Calculated properties

hybrid DFT (HSE06) run on monoclinic HfO2 in P21/c, Al on Hf's site next to interstitial Cu, charge +3, spin 1/2, about C1 symmetry, nucleus: O with 1 Al at 2.03 Å, 3 Hf at 2.22 to 2.70 Å and 1 Cu at 2.36 Å, 2.47 Å from the atom with the most spin finished: principal component of A(¹⁷O) with the smallest absolute value = -2.04 MHz, ¹⁷O principal hyperfine coupling constant (middle by magnitude) = -2.15 MHz, ¹⁷O principal hyperfine coupling constant (largest in magnitude) = -52.4 MHz, core-polarization contribution to the ¹⁷O isotropic hyperfine coupling constant = 14.2 MHz